Computed values

BiInTe in Pnma was studied in strained cells' stresses (r2SCAN+rVV10), where its longitudinal modulus, as AMSET was given it equals 45 GPa. beta-As2Te3 in R-3m was studied in strained cells' stresses (r2SCAN+rVV10), where its longitudinal modulus, as AMSET was given it equals 64 GPa. Na<sub>2</sub>GeSe<sub>3</sub> in P2<sub>1</sub>/c was studied in strained cells' stresses (r2SCAN), where its longitudinal modulus, as AMSET was given it equals 31 GPa. Within strained cells' stresses (r2SCAN+rVV10), chalcopyrite MgSiAs<sub>2</sub> in I-42d (temperature: 600, carriers: electrons, doping: 19) is found to have a longitudinal modulus, as AMSET was given it of 109 GPa. Within strained cells' stresses (r2SCAN), MgCd2ZnO4 in Imma is found to have a longitudinal modulus, as AMSET was given it of 247 GPa. Cs<sub>2</sub>CdSnTe<sub>4</sub> in I-42m was studied in strained cells' stresses (r2SCAN+rVV10), where its longitudinal modulus, as AMSET was given it equals 33 GPa. Ga<sub>2</sub>TeSe<sub>2</sub> in I4<sub>1</sub>md (temperature: 900, bands: hse06, carriers: electrons, doping: 19) was studied in strained cells' stresses (r2SCAN+rVV10), where its longitudinal modulus, as AMSET was given it equals 55 GPa. defect chalcopyrite CdAl<sub>2</sub>Se<sub>4</sub> was studied in strained cells' stresses (r2SCAN+rVV10), where its longitudinal modulus, as AMSET was given it equals 69 GPa. Within strained cells' stresses (r2SCAN), GeSi<sub>7</sub>O<sub>16</sub> in Immm is found to have a longitudinal modulus, as AMSET was given it of 587 GPa. Within strained cells' stresses (r2SCAN), InGa<sub>2</sub>Te<sub>3</sub> in C2/m is found to have a longitudinal modulus, as AMSET was given it of 27 GPa. Within strained cells' stresses (r2SCAN+rVV10), AgHg<sub>2</sub>AlSe<sub>4</sub> in I-42m is found to have a longitudinal modulus, as AMSET was given it of 75 GPa. Within strained cells' stresses (r2SCAN+rVV10), AsSe2 in P21 is found to have a longitudinal modulus, as AMSET was given it of 33 GPa. Within strained cells' stresses (r2SCAN+U), Zn<sub>3</sub>Mo<sub>2</sub>O<sub>9</sub> in P2<sub>1</sub>/m is found to have a longitudinal modulus, as AMSET was given it of 89 GPa. Within strained cells' stresses (r2SCAN), K<sub>2</sub>AuSb in Cmcm is found to have a longitudinal modulus, as AMSET was given it of 30 GPa. La3Cu3Bi4 in I-43d was studied in strained cells' stresses (r2SCAN), where its longitudinal modulus, as AMSET was given it equals 126 GPa. ZnBeTe<sub>2</sub> in P-4m2 was studied in strained cells' stresses (r2SCAN+rVV10), where its longitudinal modulus, as AMSET was given it equals 99 GPa. PbSb<sub>2</sub>Te<sub>4</sub> in R-3m (temperature: 900, carriers: electrons, doping: 19) was studied in strained cells' stresses (r2SCAN+rVV10), where its longitudinal modulus, as AMSET was given it equals 62 GPa. Within strained cells' stresses (r2SCAN+rVV10), CsCd4P3 in P4/mmm is found to have a longitudinal modulus, as AMSET was given it of 63 GPa. Au<sub>2</sub>TeS in Cm was studied in strained cells' stresses (r2SCAN), where its longitudinal modulus, as AMSET was given it equals 35 GPa. Within strained cells' stresses (r2SCAN+rVV10), ZnInAsTe in R3m is found to have a longitudinal modulus, as AMSET was given it of 90 GPa. Cd<sub>2</sub>SiS<sub>4</sub> in I-42m was studied in strained cells' stresses (r2SCAN), where its longitudinal modulus, as AMSET was given it equals 58 GPa. Within strained cells' stresses (r2SCAN+rVV10), In<sub>4</sub>SnTe<sub>7</sub> in Pmn2<sub>1</sub> is found to have a longitudinal modulus, as AMSET was given it of 30 GPa. Within strained cells' stresses (r2SCAN), BeAs<sub>2</sub> in I4<sub>1</sub>22 is found to have a longitudinal modulus, as AMSET was given it of 122 GPa. Bi<sub>2</sub>CuSe<sub>3</sub>Cl in C2/m (temperature: 900, bands: hse06, carriers: electrons, doping: 19) was studied in strained cells' stresses (r2SCAN+rVV10), where its longitudinal modulus, as AMSET was given it equals 55 GPa. Within strained cells' stresses (r2SCAN), CaCd<sub>2</sub>O<sub>3</sub> in Cmcm is found to have a longitudinal modulus, as AMSET was given it of 146 GPa. Bi<sub>2</sub>S<sub>3</sub> in Pnma was studied in strained cells' stresses (r2SCAN+rVV10), where its longitudinal modulus, as AMSET was given it equals 62 GPa. Within strained cells' stresses (r2SCAN), Ca<sub>3</sub>SnTe<sub>4</sub> in R-3m (temperature: 600, bands: hse06, carriers: holes, doping: 19) is found to have a longitudinal modulus, as AMSET was given it of 75 GPa. WTe2 in R3m was studied in strained cells' stresses (r2SCAN+rVV10), where its longitudinal modulus, as AMSET was given it equals 78 GPa. β-NaFeO2-type MgSnN<sub>2</sub> was studied in strained cells' stresses (r2SCAN), where its longitudinal modulus, as AMSET was given it equals 221 GPa. SrGa4Se7 in Pmn21 was studied in strained cells' stresses (r2SCAN+rVV10), where its longitudinal modulus, as AMSET was given it equals 40 GPa. Within strained cells' stresses (r2SCAN+rVV10), Zn3BeS4 in R3m (temperature: 600, carriers: electrons, doping: 19) is found to have a longitudinal modulus, as AMSET was given it of 137 GPa. Within strained cells' stresses (r2SCAN+rVV10), CdTe is found to have a longitudinal modulus, as AMSET was given it of 61 GPa.